otherwise H-covered AlN(0001)-2×2 with N adatoms, reaction Cl* + H* → HCl(g) (recombinative desorption) at an adatom and the nearest rest atom (N-H and Al-Cl), 1.00 nm² cell | r²SCAN+rVV10 | ΔE_ZPE of the reaction, with the products at infinite separation -0.15 eV
otherwise bare Si(001)-(2×1) with one P atom immediately beneath the site, reaction SiH2Cl* → SiH2* + Cl* (decomposition of an adsorbed fragment; the group's Cl moves to a surface Si atom that is three or more bonds from its site, and its Si atom bonds to a surface Si atom that is two bonds from its site) at the two atoms of one dimer (Si-SiH2Cl and Si-Cl), 2.36 nm² cell | r²SCAN+rVV10 (remark: a state with two lone dangling bonds may have a lower, spin-polarized form; its electronic state is in doubt) | zero-point vibrational energy (ZPVE) correction to the reaction energy 0.01 eV
Mo(110) surface, no adsorbates or surface termination groups, reaction WCl5 → WCl4* + Cl* (dissociative adsorption), 1.12 nm² cell | r²SCAN+rVV10 | change in zero-point energy from the separated reactants to the product 0.00 eV
bare C54-TiSi2(001), etch step CCl4(g) → CCl (on 2 Si and 1 Ti) + Cl (on 1 Si and 1 Ti) + 2 Cl (each on 1 Ti) (CCl4 breaking its C-Cl bond), 1.57 nm² cell | r²SCAN+rVV10 (remark: the surface is metastable, as it has a lower form) | ΔE_ZPE for the reaction, from isolated reactants to product -0.03 eV
Si(110), with one H on each top Si atom, etch step (*Si)SiF3 + HF(g) + HF(g) → *SiH + HF(g) + SiF4(g) (HF breaking the last Si-Si back bond, with a second HF as the proton's relay; once the site has reacted with 2 HF), 1.25 nm² cell | r²SCAN+rVV10 (remark: may include the relief of strain in an etched pit) | ZPE(separated products) − ZPE(separated reactants) 0.02 eV
W(110) with 5.3 Cl/nm² on the terrace, etch step *WCl4 + *Cl → WCl5(g) (the W is an adatom, and takes Cl from the terrace), 1.13 nm² cell | r²SCAN+rVV10 (remark: the open-shell product is less sure) | ZPE(separated products) − ZPE(reactants) -0.05 eV
amorphous-phase HfO2, reaction Hf-O + H2 → Hf-H + H-O of one molecule with one Hf-O bond, at one 2.2 Å bond picked as typical, with the attacked Hf bonded to 8 O, and the leaving O to 3 Hf at angles of 103° and 144° to the bond | r²SCAN+rVV10 (remark: a learned potential made the glass; other bonds change too; the attacked bond doesn't fully break) | ZPE correction to the reaction energy (from the gas-phase molecule and pristine glass) 0.26 eV
otherwise H-covered Si(001)-2×1, reaction SnCl2(g) → SnCl2* (addition to dangling bonds; the Sn atom bridges the two sites) at the two atoms of one dimer (bare Ge and bare Ge), 2.36 nm² cell | r²SCAN+rVV10 | zero-point correction to the reaction energy (from the separated reactants to the product) 0.04 eV